Calculated properties

r2SCAN run on Ca3Pd2 [R-3], neutral Pd-on-Ca antisite (10-fold site), 30-atom cell, Ca-rich finished: formation energy = 2.4 eV